Computed values

formula	space group	system	theory	remark	HSE06 phonon thermal conductivity in the b direction at 600 K from Boltzmann transport theory with one element's mass artificially altered [W/mK]	lattice thermal conductivity along the c axis at 600 K (BTE, HSE06) with the atomic mass of one element altered [W/mK]
triclinic Cr2SiO5	P-1, No. 2	temperature: 600, mass of: Cr, mass: 27.0	Boltzmann equation in the hybrid HSE06, with Cr's mass set to 27	without scattering by spins	17.01	17.15